We ran r2SCAN on neutral antisite palladium on the indium sublattice in In4Pd2Rh (space group I4/mmm, #139) (28-atom cell) and found that its electronic density of states near the Fermi level (within about 0.4 eV) is 0.427 states/eV per atom.
We ran HSE06 on the (100) facet of Rh3YP (space group I4mm, #107) (3.9 Å film) and found that its electronic density of states near the Fermi level (within about 0.2 eV) is 0.311 states/eV per atom.
We ran r2SCAN on AgCu3Pt6Ti2 (space group Cm, #8) and found that its cell volume per atom is 14 A^3/atom.
We ran EAM (force field) on Cu3Ta4 (space group P6/mmm, #191) and found that its C44 is 5.01 GPa, its Poisson's ratio (Hill) is 0.402, its longitudinal wave velocity of the polycrystalline aggregate is 3.339 km s⁻¹, its transverse acoustic velocity vT in polycrystalline form is 1.350 km s⁻¹ and its θD^el is 183.1 K.
When the (010) facet of MnAgO4 (space group P2_1/c, #14) (4.2 Å film) is calculated with HSE06, the calculated Eg^dir is 2.772 eV.
When substitutional strontium on the uranium site in USi3 (space group Pm-3m, #221) (1 in 8) is calculated with HSE06, the electronic density of states near the Fermi level (within about 0.4 eV) is 0.480 states/eV per atom.
When a film, in (001) orientation, of Co3Ru2 (about 13 Å thick ({110} on the underlying cubic axes), with Ir for the outermost Ru) is calculated with r2SCAN, the calculated VBM–CBM gap is 0.0 eV.
We ran HSE06 on the (010) surface of Ta3W2Mo3 (space group Immm) (9.0 Å film) and found that its vacuum work function is 4.7 eV.
When substitutional tungsten on the silicon site in cubic CaSiO3 perovskite (space group Pm-3m, #221) (1 in 8) is calculated with PBEsol, the total magnetic moment per cell is 2 Bohr magnetons.
When Ag3I2ClBr6 (space group C2/m, #12) is calculated with PBEsol (remark: doubtful: the gap is so narrow that the bands may be inverted), the electron effective mass m* is 0.23 m0.
When the (110) facet of InNb8 (space group I4/mmm, #139) (20.8 Å film) is calculated with r²SCAN+rVV10, the vacuum work function is 4.7 eV.
We ran HISS on IrV7 (space group Im-3m, #229) and found that its calculated VBM–CBM gap is 0.0 eV.
When a sheet of Hf2SSe3 (space group Pmn21) (2 layers) is calculated with HISS (remark: doubtful), the electron affinity χ is 4.9 eV.
We ran r2SCAN on a film, in (100) orientation, of Ga2CuAsTe2 (about 10 Å thick (on the ordered crystal's own axes), with P for the outermost As) and found that its ionisation energy is 4.1 eV.
We ran r2SCAN on Ta substituting for Sc in zircon-type ScVO4 (space group I41/amd) (1 in 6) and found that its a-axis length is 6.732 Å, its unit-cell parameter c is 6.165 Å, its mean dopant-site bond length (CN = 8) is 2.112 Å and its per-atom volume change ΔV/V0 is -0.647 %.
When a sheet of Bi3InSb2Te9 (space group Cm) (2 layers) is calculated with HSE06+D3(BJ), the calculated VBM–CBM gap is 0.8 eV.
When neutral carbon in an interstitial position in Sc2LaNO2 (space group P-3m1, #164) (54-atom cell) is calculated with HSE12s, the electronic density of states near the Fermi level (within about 0.4 eV) is 0.154 states/eV per atom.
We ran MS-PBEl on substitutional iridium on the rhodium site in BiInRh (space group F-43m, #216) (1 in 8) and found that its electronic density of states near the Fermi level (within about 0.4 eV) is 0.440 states/eV per atom.
When a two-dimensional (2D) nanosheet of SnW2S4Se2 (space group Cm, #8) (1 layer) is calculated with rev-vdW-DF2, the formation energy is -0.4 eV atom⁻¹.
We ran r2SCAN on substitutional gallium on the aluminum site (site 3 of 4) in Al8Y3Ca (space group R3m, #160) (1 in 32) and found that its electronic density of states near the Fermi level (within about 0.4 eV) is 0.495 states/eV per atom.
We ran r2SCAN on ZrSc2Mg2 (space group I4/mmm, #139) and found that its electronic density of states near the Fermi level (within about 0.2 eV) is 0.805 states/eV per atom.
We ran PBEsol on TlHBr2 (space group I4/mcm, #140) and found that its formation energy is -0.7 eV atom⁻¹.
We ran PBEsol on Y substituting for Zr (11-fold site) in Zr4Sn (space group Imma) (12.5% Y) and found that its electronic density of states near the Fermi level (within about 0.4 eV) is 1.137 states/eV per atom.
When Sc8P4SeS3 (space group Fmm2) is calculated with HSE06, the cell volume per atom is 18 A^3/atom.